According to r²SCAN, S→Al substitution (S in place of Al) at the Σ3 (112)[1-10] symmetric tilt GB in CsCl-structure IrAl (substituting for Al 1.1 Å from the boundary plane, one solute atom per 0.88 nm²) (remark: not checked against measurements) has a segregation energy from a substitutional site in bulk IrAl (negative if bound) of -1.79 eV.